Calculated properties

hybrid DFT (HSE06) gives MgZn$_{4}$Se$_{2}$Te$_{3}$ in R3m (+1% axial strain in the [1-100] direction) a lowest optical-branch frequency at the BZ center (negative for an imaginary mode) of 28.82 cm-1.

HISS predicts that WRh$_{2}$Al in I4/mmm (cell parameters taken from TaRh$_{2}$Al) has a calculated energy band gap of 0.0 eV.

PET-OMat-S (machine-learned potential) predicts that Nb3W in Pm-3n (+1.12% shear strain between [001] and [110]) has a strain energy of 0.341 meV per atom and a shear stress σ$_{s}$ of 0.523 GPa.

MACE-MPA-0 (machine-learned potential) predicts that Ti$_{4}$V$_{4}$C$_{3}$N in I4mm has a c$_{44}$ of 117.6 GPa, a Hill-averaged Poisson ratio of 0.267, a v$_{L}$ (polycrystal) of 8.667 km s⁻¹, a transverse sound velocity v$_{t}$ of the polycrystalline aggregate of 4.890 km s⁻¹ and a θ$_{D}$ from the mean sound velocity of 718.8 K.